At the PBEsol level, KMnO₂ [Cmcm] shows a density of 2.99 g cm⁻³ and an E_compound − E_competing phases of 102 meV per atom.

According to r2SCAN, TmCuZn2O4 [P-3m1] has a density of 6.79 g cm⁻³ and an E_compound − E_competing phases of 28 meV per atom.